- Ti$_{3}$Co$_{5}$ intermetallic [Im$\bar{3}$m]: r2SCAN ρ 7.22 g/cm3, energy relative to competing phases 64 meV atom⁻¹, cohesive energy of the solid 4.95 eV per atom, DOS at E$_{F}$ 0.65 per eV per atom
- calcium aluminum nitride (Ca$_{3}$AlN$_{3}$) [P2$_{1}$/c], (100) surface plane: r2SCAN ionization energy 2.21 eV